{"compound": "H interstitial in 4:1:1 (In:Sn:Zn) amorphous In-Sn-Zn oxide", "system": "mean over samples, Fermi level at the conduction band minimum, against ½H2", "method": "HISS", "remark": "a learned potential made the glass; the activation energy is too high, to judge by measurements on In-Ga-Zn oxides", "lowest formation energy plus long-range migration barrier (charge +1) [eV]": 0.13}
{"compound": "H interstitial in 2:1:3 (In:Ga:Zn) amorphous In-Ga-Zn oxide", "system": "mean over samples, Fermi level at the conduction band minimum, against ½H2", "method": "r2SCAN meta-GGA", "remark": "a learned potential made the glass; the activation energy is too high, to judge by measurements", "lowest formation energy plus long-range migration barrier (charge +1) [eV]": -0.10}
{"compound": "a-In-Mg-O (In:Mg = 5:1) containing an H_i defect", "system": "145-atom sample no. 3, Fermi level at the conduction band minimum, against ½H2", "method": "DD-PBE0", "remark": "a learned potential made the glass; the activation energy is too high, to judge by measurements on In-Ga-Zn oxides", "lowest formation energy plus long-range migration barrier (charge +1) [eV]": 0.24}
{"compound": "H interstitial in 3:1:2 (In:Si:Zn) amorphous In-Si-Zn oxide", "system": "145-atom sample no. 1, Fermi level at the conduction band minimum, against ½H2", "method": "r2SCAN meta-GGA", "remark": "a learned potential made the glass; the activation energy is too high, to judge by measurements on In-Ga-Zn oxides", "lowest formation energy plus long-range migration barrier (charge +1) [eV]": 0.06}
{"compound": "interstitial H in amorphous In-W oxide (In:W = 14:1)", "system": "156-atom sample no. 2, Fermi level at the conduction band minimum, against ½H2", "method": "DD-PBE0", "remark": "a learned potential made the glass; the activation energy is too high, to judge by measurements on In-Ga-Zn oxides", "lowest formation energy plus long-range migration barrier (charge +1) [eV]": 0.21}